Calculated properties

formula & space group & system & method & remark & result \\
\hline
niggliite (PtSn) & - & Mn$_{Pt}$, dopant: Mn, 12.5% & DFT-r2SCAN & - & a-axis lattice constant 4.159 Å; unit cell dimension c 5.455 Å; average of the 8 shortest interatomic distances from the doping site 2.770 Å; ΔV$_{atom}$/V$_{atom}$ 0.639 % \\
SrCuMnTe3 & P21/m & (010) surface, 8.3 Å film & DFT (LDA) & - & density of electronic states g(E) within roughly 0.2 eV on either side of the Fermi level 0.325 states/eV per atom; spin polarisation in the vicinity of the Fermi level 98.91 %; highest spin moment of any atom 3.888 μB \\
La2SnSe5 & Pbam & (100) surface, 12.1 Å film & r2SCAN+SOC & - & workfunction 5.5 eV \\
La$_2$CN$_3$Cl & Cmmm & Te$_{Cl}$, on 1 of 4 sublattice sites & DFT-HSE06 & doubtful: the cells may be in different spin or electronic states, so their differences needn't come from the stated change & calculated largest gap near E$_F$ 2.165 eV; calculated energy separation between the highest filled and lowest empty states 0.105 eV \\